Calculated properties

Task: estimate the G₀W₀@r²SCAN + r²SCAN relaxation energies result for P on N's site in BN [F-43m] (remark: the host's gap may be too narrow; not converged with the cell's size; not checked against measurements).
Answer: trap level Et − Ev (+1/0) 0.50 eV

Q: What does HSE06 hybrid DFT give for a Be dopant on a Si site (BeSi) in beta-trisilicon tetranitride [P6₃/m] (remark: the host's gap may be too narrow)?
A: The trap level Et − Ev (0/-1) is 0.68 eV, the trap depth Ec − Et (0/-1) is 5.09 eV, the trap level Et − Ev (-1/-2) is 1.55 eV and the trap depth Ec − Et (-1/-2) is 4.21 eV.

Q: What does HSE06 hybrid DFT give for substitutional defect Ge_Te in an unsupported 2H-MoTe₂ sheet one monolayer thick (remark: the defect holds the carrier little better than the perfect sheet does; such values missed their lab check)?
A: The trap level Et − Ev (-1/-2) is 1.85 eV, the trap depth Ec − Et (-1/-2) is -0.28 eV and the ε(-1/-2) − E_vac is -3.36 eV.

Task: estimate the dielectric-dependent range-separated hybrid r²SCAN result for hafnium vacancy in free-standing single-layer 1T-HfS₂ (remark: the same atoms are lower as another defect; one charge is never the lowest in HSE06 (negative U); such values missed their lab check).
Answer: trap level Et − Ev (+2/+1) 0.85 eV, trap depth Ec − Et (+2/+1) 2.21 eV and ε(+2/+1) − E_vac -6.65 eV

Q: What does r2SCAN meta-GGA give for interstitial Sb in amorphous Al₂O₃ (mean over the most stable site of each cell) (remark: not checked against measurements; a learned potential made the glass)?
A: The trap level Et − Ev (+3/+1) is 1.75 eV, the trap level Et − Ev (+1/0) is 2.80 eV and the trap level Et − Ev (0/-1) is 2.89 eV.

Task: estimate the DD-r²SCAN result for a vacancy–Y defect pair (VAl–YAl) in aluminium nitride (net spin moment: 2 μB for charge +1, 3 μB for charge 0, metastable defect configuration for charge 0) (remark: the same atoms are lower as another defect).
Answer: trap level Et − Ev (+1/0) 3.79 eV and trap depth Ec − Et (+1/0) 2.86 eV

Q: What does r²SCAN+rVV10 on r²SCAN geometries give for an extra Ru atom in amorphous SiOₓ with x = 1.5 (mean over cells' lowest sites) (remark: not checked against measurements; the glass is a bond-switching model; inside a band)?
A: The trap level Et − Ev (+2/+1) is -0.38 eV.

Q: What does DD-RSH-CAM give for a Mo dopant on an Al site (MoAl) in GaAl₃P₄ [P4̄3m] (ordered alloy) (remark: less sure for a partly filled d or f shell)?
A: The trap level Et − Ev (+1/0) is 1.37 eV, the trap depth Ec − Et (+1/0) is 1.08 eV, the trap level Et − Ev (0/-1) is 2.03 eV and the trap depth Ec − Et (0/-1) is 0.42 eV.

Task: estimate the DD-RSH-CAM result for interstitial Cl (Clᵢ) in zinc-blende boron monoarsenide (remark: a lower state may be missing; this method missed its lab check).
Answer: trap level Et − Ev (+1/0) 1.03 eV and trap depth Ec − Et (+1/0) 0.76 eV

Q: What does HSE06 hybrid DFT give for a vacancy of C next to a vacancy of C in 4H-SiC [P63mc] (on the hexagonal site of C and the quasi-cubic site of C, net spin 1 μB at charge +3 and 0 μB at charge +2) (remark: the pair isn't bound at some charges)?
A: The trap level Et − Ev (+3/+2) is 0.45 eV and the trap depth Ec − Et (+3/+2) is 2.69 eV.

Task: estimate the r2SCAN meta-GGA result for substitutional Cl (ClSi) in elemental silicon (ground-state configuration in each charge state) (remark: the spin is unsure; one charge would lose its carrier to a band).
Answer: trap level Et − Ev (+2/+1) -0.08 eV, pressure coefficient of ε(+2/+1) − EV -4 meV/GPa and pressure coefficient of the energy separation from the (+2/+1) level up to the CBM -13 meV/GPa

Task: estimate the DD-RSH-CAM result for a W dopant on an In site (WIn) in InAl₇N₈ [Cm] (ordered alloy) (remark: spin-orbit coupling matters here, and is left out; less sure for a partly filled d or f shell).
Answer: trap level Et − Ev (0/-1) 4.94 eV and trap depth Ec − Et (0/-1) 0.28 eV

Q: What does HSE06 hybrid DFT give for free-standing 2H-MoS₂ ML with Fe at one Mo site and an H atom adsorbed beside it (remark: such values missed their lab check)?
A: The trap level Et − Ev (+2/+1) is -0.41 eV, the trap depth Ec − Et (+2/+1) is 2.63 eV, the ε(+2/+1) − E_vac is -6.79 eV, the trap level Et − Ev (+1/0) is 0.40 eV, the trap depth Ec − Et (+1/0) is 1.82 eV and the ε(+1/0) − E_vac is -5.97 eV.

Q: What does HSE06 hybrid DFT give for a vacancy of Ga next to interstitial H in wurtzite GaN [P63mc] (in its lowest form at each charge) (remark: not checked against measurements)?
A: The trap level Et − Ev (-1/-2) is 1.77 eV, the pressure coefficient of ε(-1/-2) − EV is 1 meV/GPa and the pressure coefficient of the energy separation from the (-1/-2) level up to the CBM is 37 meV/GPa.

Task: estimate the HISS result for an Al dopant on a Zr site (AlZr) in monoclinic zirconium oxide (net magnetization 1 μB (q = 0), 0 μB (q = -1)) (remark: the same atoms are lower as another defect; this method missed its lab check).
Answer: trap level Et − Ev (0/-1) 1.53 eV and trap depth Ec − Et (0/-1) 4.60 eV

Q: What does HSE06 hybrid DFT give for a Sn dopant on a Hf site (SnHf) in baddeleyite-type hafnium dioxide (remark: the host's gap may be too narrow)?
A: The trap level Et − Ev (0/-2) is 4.53 eV and the trap depth Ec − Et (0/-2) is 1.16 eV.

Q: What does r²SCAN with HSE06 band edges give for a Cr dopant on a Zr site (CrZr) in lead zirconate titanate 50/50 [R3m] (remark: less sure for a partly filled d or f shell; a charge may not be stable; the host's gap is unsure; this method missed its lab check)?
A: The trap level Et − Ev (+2/+1) is 1.18 eV, the trap depth Ec − Et (+2/+1) is 2.70 eV, the trap level Et − Ev (+1/0) is 1.24 eV, the trap depth Ec − Et (+1/0) is 2.64 eV, the trap level Et − Ev (0/-1) is 1.36 eV and the trap depth Ec − Et (0/-1) is 2.52 eV.

Task: estimate the HSE06 hybrid DFT result for the N_O defect in a-In-Zn-O (In/Zn = 2/1) (at an O site with original In–O bond lengths of 2.05, 2.11 and 2.13 Å) (remark: a learned potential made the glass; not checked against measurements, and a related check on crystals missed; one site in one model).
Answer: trap level Et − Ev (+1/-1) 1.48 eV

Task: estimate the HSE06 hybrid DFT result for a Pb dopant on a Ti site (PbTi) in rutile titanium(IV) oxide [P4₂/mnm] (remark: spin-orbit coupling matters here, and is left out; the host's gap is unsure).
Answer: trap level Et − Ev (0/-2) 2.71 eV and trap depth Ec − Et (0/-2) 0.70 eV

Task: estimate the HSE06 hybrid DFT result for a Cr dopant on a Nb site (CrNb) in zeta-niobia (remark: less sure for a partly filled d or f shell; a charge may not be stable; the host's gap is unsure; this method missed its lab check).
Answer: trap level Et − Ev (0/-1) 1.73 eV, trap depth Ec − Et (0/-1) 2.44 eV, trap level Et − Ev (-1/-2) 1.83 eV and trap depth Ec − Et (-1/-2) 2.34 eV

Q: What does DD-r²SCAN give for F on O's site next to a vacancy of Al in α-Al2O3 [R-3c] (in its lowest form at each charge) (remark: not checked against measurements)?
A: The trap level Et − Ev (0/-1) is 2.63 eV, the pressure coefficient of ε(0/-1) − EV is 0 meV/GPa and the pressure coefficient of the energy separation from the (0/-1) level up to the CBM is 51 meV/GPa.

Task: estimate the r²SCAN+rVV10 on r²SCAN geometries result for an extra Mg atom in amorphous LaAlO3 (mean over cells' lowest sites) (remark: not checked against measurements; a learned potential made the glass; charge or spin leaves the guest in some cells; a charge between them is left out, as it didn't stay on the guest).
Answer: trap level Et − Ev (+2/0) 3.77 eV

Task: estimate the rev-vdW-DF2 result for an in-plane Se divacancy in free-standing monolayer GaSe (remark: such values missed their lab check).
Answer: trap level Et − Ev (0/-1) 1.34 eV, trap depth Ec − Et (0/-1) 0.52 eV, ε(0/-1) − E_vac -4.68 eV, trap level Et − Ev (-1/-2) 2.13 eV, trap depth Ec − Et (-1/-2) -0.26 eV and ε(-1/-2) − E_vac -3.89 eV

Task: estimate the r2SCAN meta-GGA result for an extra Ru atom in amorphous MgSiO3 (mean over cells' lowest sites) (remark: not checked against measurements; a learned potential made the glass; inside a band).
Answer: trap level Et − Ev (+4/+3) -0.04 eV